Calculated properties

Hg2CuTi-type Ti2CoSi by PBEsol (remark: without LO-TO splitting) -> top zone-centre optical mode 338 1/cm
HfTi3CN3 [Pm-3m] by LDA -> lowest q = 0 optical phonon frequency ν_opt (minus sign if imaginary) 206.8 1/cm
VTi3C2N2 [#123] by SevenNet-0 (machine-learned potential) -> atomic volume 10 Å³ per atom
Cr6ZnSi [#123] by PET-OMat-S (machine-learned potential) -> arithmetic mean of the Voigt and Reuss shear moduli 87.69 GPa, VRH-averaged elastic modulus E 208.6 GPa, C11 243.6 GPa, C12 21.28 GPa, C13 70.33 GPa, C33 196.8 GPa